First-principles data

[r²SCAN with HSE06 band edges] AgZnVO4 (I-4), Ag_{Zn} defect, in equilibrium with the phases into which the crystal would decompose (remark: further charges may be stable): formation energy with Fermi level in mid gap = 0.83 eV
[r2SCAN meta-GGA] ordered Ga0.5Al0.5BO3 (R-3), (10-11) surface, outermost layer half a layer of Ga, subsurface O, from the bulk band edges: electron affinity = 3.3 eV
[r²SCAN with HSE06 band edges] MgAl2O4 (Cmcm), O vacancy, site 8f at 0 0.27 0.61 (remark: further charges may be stable): emission width at 300 K (electron capture at charge +2) = 0.88 eV
[r2SCAN meta-GGA] Cd2ZnO3 (Imm2), (010) surface, ending in Cd over O: outer atoms move out from slab middle (Cd) = -0.22 Å
[HSE06 hybrid DFT] HfZrO4 (Pc), Ga on Hf's site next to La on Zr's site, an ordered alloy (remark: the host may rearrange around Ga_Hf–La_Zr(0)): binding energy (positive if they attract) (Ga_Hf(0) + La_Zr(0) → Ga_Hf–La_Zr(0)) = 1.45 eV
[RPA+ on r²SCAN's orbitals] β-Si3N4, In hopping between interstitial positions, q=+1 (remark: this method missed its lab check): migration barrier (along [0 0 1]) = 0.04 eV
[r²SCAN with HSE06 band edges] pyrite-type RuTe2, V_{Te} defect: transition level above valence band (+2/+1) = 0.54 eV, transition level below conduction band (+2/+1) = 0.20 eV, transition level above valence band (+1/0) = 0.69 eV, transition level below conduction band (+1/0) = 0.05 eV
[r2SCAN meta-GGA] ZnO, diffusion of the Ca_{Zn}-V_{Zn} complex, q=-2: migration barrier (within the (0 0 1) plane) = 1.17 eV, top of the highest hop in which the guest moves = 0.31 eV, upper bound on the migration barrier (in all three dimensions) = 1.24 eV